r2SCAN predicts that neutral antisite Ir on the Zr sublattice in Zr2IrPt3Si4 (P-4m2) (40-atom cell) has a mean density of states in a window of roughly ±0.4 eV centred on EF of 0.294 states/eV per atom.

r2SCAN predicts that Rh4Sn3Sb (Pm) has a mean density of states in a window of roughly ±0.4 eV centred on EF of 0.408 states/eV per atom.

MVS gives Ti3Ru2NiGa2Al (Amm2) a mean density of states in a window of roughly ±0.4 eV centred on EF of 0.603 states/eV per atom.

r2SCAN gives a neutral N self-interstitial in V3N2 (R-3c) (40-atom cell) a mean density of states in a window of roughly ±0.4 eV centred on EF of 0.671 states/eV per atom.

optB88-vdW predicts that La on the K site in K2HfTaO6 (Fm-3m) (1 in 8) has a mean density of states in a window of roughly ±0.4 eV centred on EF of 0.356 states/eV per atom.

PBEsol gives a neutral Hf vacancy in MgHfFe4 (F-43m) (24-atom cell) a mean density of states in a window of roughly ±0.4 eV centred on EF of 0.971 states/eV per atom, a spin polarization ratio near the Fermi energy of -5.91 %, a M_tot per cell of 24.12 μB and a maximum atom-resolved spin moment of 1.661 μB.

PBEsol predicts that Cd substituting for Mg in Ba3Mg2Al7 (C2/m) (1 in 6) has a mean density of states in a window of roughly ±0.4 eV centred on EF of 0.434 states/eV per atom.

PBEsol gives a neutral In-on-Hf antisite in Hf2Zr2Co2In5 (P2/m) (33-atom cell) a mean density of states in a window of roughly ±0.4 eV centred on EF of 0.534 states/eV per atom.

PBEsol gives Y8SbB18 (R3m) (middle pair) a mean density of states in a window of roughly ±0.4 eV centred on EF of 0.294 states/eV per atom.

r²SCAN+SOC predicts that a neutral missing In atom (site 1 of 2) in In3GaN2As2 (Amm2) (32-atom cell) has a mean density of states in a window of roughly ±0.4 eV centred on EF of 0.279 states/eV per atom.

r²SCAN+rVV10 gives Cr on the Mo site in ScMoNi6 (Pmm2) (1 in 4) a mean density of states in a window of roughly ±0.4 eV centred on EF of 0.857 states/eV per atom, a spin polarization ratio near the Fermi energy of 4.68 %, a M_tot per cell of 3.449 μB and a maximum atom-resolved spin moment of 2.675 μB.

r²SCAN+SOC gives Mg on the Bi site in Ti6ZnBi (Pm-3) (1 in 4) (remark: doubtful: the average over energy may be far from the value at the Fermi level itself, and can even change the other way) a mean density of states in a window of roughly ±0.4 eV centred on EF of 1.306 states/eV per atom.

r2SCAN predicts that a neutral missing In atom (next to 4 Ca and 8 In) in Ca2AgIn5 (I4/mmm) (32-atom cell) has a mean density of states in a window of roughly ±0.4 eV centred on EF of 0.468 states/eV per atom.

HSE06 gives In substituting for Nb (site 1 of 2) in Nb2W3Si3C8 (P3m1) (12.5% In) a mean density of states in a window of roughly ±0.4 eV centred on EF of 0.328 states/eV per atom.

r2SCAN gives Au substituting for Ga in HfCuGaAl (Pmmm) (1 in 8) a mean density of states in a window of roughly ±0.4 eV centred on EF of 0.375 states/eV per atom.

HSE06 gives a neutral Sc vacancy (next to 8 Mg and 4 Sc) in Mg3Sc4Hf (P4/mmm) (32-atom cell) a mean density of states in a window of roughly ±0.4 eV centred on EF of 0.716 states/eV per atom.

r2SCAN predicts that neutral antisite vanadium on the Ti sublattice in Ta3TiVC5 (R3m) (40-atom cell) has a mean density of states in a window of roughly ±0.4 eV centred on EF of 0.339 states/eV per atom.

PBEsol gives Hf on the Ti site (next to 7 Co and 7 Ti) in Ti4Co3 (R-3) (1 in 16) a mean density of states in a window of roughly ±0.4 eV centred on EF of 1.176 states/eV per atom, a spin polarization ratio near the Fermi energy of 5.87 %, a M_tot per cell of 4.61 μB and a maximum atom-resolved spin moment of 0.471 μB.

r²SCAN+rVV10 gives NbFeIrNi (Pmmm) a mean density of states in a window of roughly ±0.4 eV centred on EF of 0.471 states/eV per atom, a spin polarization ratio near the Fermi energy of -42.33 % and a maximum atom-resolved spin moment of 2.458 μB.

HSE06 gives a neutral missing Ti atom in Ba3ScTi2O9 (P-3m1) (30-atom cell) a mean density of states in a window of roughly ±0.4 eV centred on EF of 0.002 states/eV per atom, a M_tot per cell of 6 μB and a maximum atom-resolved spin moment of 0.979 μB.

PBEsol predicts that Ca2La3Sn3 (P63/mcm) has a mean density of states in a window of roughly ±0.4 eV centred on EF of 0.621 states/eV per atom.

OFR2 predicts that Si on the Ge site (site 2 of 5) in Sn2Ge5 (P-1) (1 in 20) has a mean density of states in a window of roughly ±0.4 eV centred on EF of 0.068 states/eV per atom.

AM05 gives CoPd3Zr2Si4 (C222) a mean density of states in a window of roughly ±0.4 eV centred on EF of 0.550 states/eV per atom, a spin polarization ratio near the Fermi energy of -0.13 % and a maximum atom-resolved spin moment of 0.702 μB.

HSE03 predicts that As on the Se site (site 3 of 7) in Nb2W2Se7Te (P1) (1 in 14) has a mean density of states in a window of roughly ±0.4 eV centred on EF of 0.373 states/eV per atom.